Formula  Space group  Functional  Unit-cell edge length a [Å]  Unit-cell parameter c [Å]  Crystal density [g cm⁻³]  Nearest-neighbor distance averaged over all atoms [Å]  Shortest interatomic distance d_min [Å]
Sc4Zr5  I4/mmm  r2SCAN meta-GGA  9.695  4.562  4.925  3.164  3.156